First-principles data

PBEsol at r2SCAN's lattice run on diamond cubic silicon in Fd-3m, cubic, C_Si–N_i pair, charge +1, Cs symmetry, local vibrational mode: the highest of 5, mainly a stretch of Si-N finished: vibrational wavenumber in the harmonic approximation using a cell with 64 sites and a single k point = 854 1/cm
rev-vdW-DF2 run on α-cristobalite SiO2(101) with 4.9 single silanols per nm², band of the antisymmetric C-H stretch of CH3 bonded to O (2 modes per cell) at the reacting site after the step O-H* + Hf(MeCp)2Me(OMe) → O-Hf(MeCp)2(OMe)* + CH4, 1.6 nm² cell (remark: such values missed their lab check in r2SCAN+rVV10; the product may have lower forms) finished: intensity-weighted mean harmonic frequency = 2972 1/cm